Calculated properties

When HfZr2VN4 [Pmmm] is calculated with GGA-PBEsol, the magnetic moment is 0.13 μB/atom.
We ran GGA-PBEsol on Mg2RuCd [Imm2] and found that its bulk modulus is 89 GPa.
We ran GGA-PBEsol on MnPt8 [I4/mmm] and found that its elastic constant C13 is 227.6 GPa, its elastic constant C33 is 344.8 GPa, its elastic constant C44 is 109.7 GPa, its largest spin moment on one atom is 3.638 μB, its Poisson's ratio (Hill average) is 0.354 and its longitudinal speed of sound in a polycrystal is 4.365 km/s.
When K2WO4 [Fd-3m] is calculated with r²SCAN, the lowest optical phonon at the zone centre (negative if imaginary) is 67.00 cm⁻¹, the mean lattice thermal conductivity at 300 K is 1.567 W/(m K) and the mean lattice thermal conductivity at 300 K with a single isotope of each element is 1.571 W/(m K).
We ran r²SCAN on TiMo3S6Te2 [P3m1] (+3% biaxial strain in the (0001) plane) and found that its density of states within about 0.4 eV of the Fermi level is 0.234 states/eV per atom.
We ran optB88-vdW on RhClIBr [C2] (remark: doubtful) and found that its hole mass (harmonic mean over directions) is 2.972 m_e.
When Sr6AsN [C2/m] (-3% uniaxial strain along [100], other dimensions held) is calculated with GGA-PBEsol, the density of states within about 0.2 eV of the Fermi level is 0.833 states/eV per atom, the energy relative to the unstrained cell is 5.509 meV/atom and the uniaxial stress, positive in tension is -1.523 GPa.
We ran BEEF-vdW on HfPdCuGa2 [I-4m2] and found that its volume is 16.6 Å³/atom.
When TiNiCuAl [F-43m] is calculated with AM05, the density of states within about 0.2 eV of the Fermi level is 0.503 states/eV per atom and the mean Fermi velocity is 3.104 10⁵ m/s.
We ran r²SCAN on Zr2MgIn [Cmmm] and found that its density is 6.083 g/cm³, its mean distance to the nearest neighbour is 3.114 Å, its lattice constant a is 6.228 Å, its lattice constant b is 8.945 Å, its lattice constant c is 3.152 Å and its mean distance from the Mg site to its 12 nearest neighbours is 3.143 Å.
We ran GGA-PBEsol on NiZnAs [P4/nmm] and found that its resistivity at 300 K is 20.8 μΩ cm.
We ran r²SCAN on LaCuSe2 [C2/m] and found that its elastic Debye temperature is 216.1 K.
When MgGaAl [I4mm] is calculated with SCAN, the density of states within about 0.2 eV of the Fermi level is 0.362 states/eV per atom and the mean Fermi velocity is 12.39 10⁵ m/s.
We ran r²SCAN on Fe2Co2Ni3Pt [Fmmm] and found that its volume is 11.7 Å³/atom.
When TiCo2ZnGe2 [P-3m1] (on the lattice of ScCo2ZnGe2) is calculated with r²SCAN, the theoretical band gap is 0.00 eV.
We ran PET-MAD-S 1.6 (machine-learned potential) on NbWV2Ge2 [P4mm] (remark: doubtful: the cell is unstable against strain in DFT) and found that its bulk modulus is 193 GPa.